DFT results

Formula, Space group, Functional, Energy of mixing from Cs2CoS2F and Cs2CoSe2F in the P-3m1 structure [meV/atom]
Cs4Co2SeS3F2, Cm, DFT-HSE06, 3.598
Cs2CoSeSF, P3m1, DFT-HSE06, 2.658
Cs4Co2Se3SF2, Cm, DFT-r2SCAN, 3.599